First-principles data

| Crystal | Space group | Case | Method | Remark | Density of states N(E) averaged over approximately E_F ± 0.4 eV [states/eV per atom] |
|---|---|---|---|---|---|
| NbHf₃O₈ (niobium hafnium oxide) | P2/m | +2% uniaxial strain parallel to [010] | GGA-PBE | doubtful | 0.290 |
| TaWMo₂Se₈ (tantalum tungsten molybdenum selenide) | Pmm2 | (010)-plane biaxial strain: +2% | GGA-PBE | doubtful | 0.260 |